Task: estimate the HSE06 hybrid DFT result for boron incorporated on the silicon sublattice (B_Si) in α-quartz SiO2 (P3_221) (spin-polarized, total moment 1 μB at charge state 0 and 0 μB at charge state -1) (remark: one vibration describes it poorly; such values missed their lab check).
Answer: Huang–Rhys factor in charge state 0, starting from the geometry of charge state -1 29, 1D effective phonon energy ħΩ, charge 0, 0/-1 CCD 28 meV, Huang–Rhys factor in charge state -1, starting from the geometry of charge state 0 36, 1D effective phonon energy ħΩ, charge -1, 0/-1 CCD 67 meV and full width at half maximum of the emission band at 0 K for electron capture at charge 0 0.61 eV

Task: estimate the DD-r²SCAN result for rhodium incorporated on the hafnium sublattice (Rh_Hf) in monoclinic HfO2 (net spin moment: 1 μB for charge -2, 0 μB for charge -3, metastable defect configuration for charge -3) (remark: a lower electronic state was found; one vibration describes it poorly; such values missed their lab check).
Answer: Huang–Rhys factor in charge state -2, starting from the geometry of charge state -3 97, 1D effective phonon energy ħΩ, charge -2, -2/-3 CCD 20 meV, Huang–Rhys factor in charge state -3, starting from the geometry of charge state -2 61 and 1D effective phonon energy ħΩ, charge -3, -2/-3 CCD 27 meV

Task: estimate the DD-r²SCAN result for sulfur incorporated on the nitrogen sublattice (S_N) in β-Si3N4 (N site in a shell of 3 Si, mean radius 1.73 Å, charge states +1 and 0 with net moments of 0 μB and 1 μB respectively) (remark: one charge is never the lowest (negative U); one vibration describes it poorly; such values missed their lab check).
Answer: Huang–Rhys factor in charge state +1, starting from the geometry of charge state 0 57, 1D effective phonon energy ħΩ, charge +1, +1/0 CCD 47 meV, Huang–Rhys factor in charge state 0, starting from the geometry of charge state +1 49, 1D effective phonon energy ħΩ, charge 0, +1/0 CCD 37 meV and emission linewidth at 0 K for hole capture by the 0 charge state 0.62 eV